Simulation summary

compound & system & theory & remark & stable charge state q at E$_{F}$ = E$_{V}$ (amorphous In$_{3}$GaZn$_{2}$O$_{8}$) [e] & stable charge state at the CBM of amorphous In$_{3}$GaZn$_{2}$O$_{8}$ [e] \\
\hline
an O vacancy with added N near the interface of amorphous HfO2 on amorphous In3GaZn2O8 & 0.0 Å into the amorphous HfO2 from interface 2 & TASK & one site in one model; shallow levels aren't counted; includes a wider rearrangement of the stack & 4 & -1 \\
V_O + H near the interface of a-Al$_{2}$O$_{3}$ on a-In$_{3}$GaZn$_{2}$O$_{8}$ & 0.6 Å into the amorphous In3GaZn2O8 from interface 2 & TASK & one site in one model; shallow levels aren't counted; the passivant doesn't stay bonded at the defect & 3 & 1 \\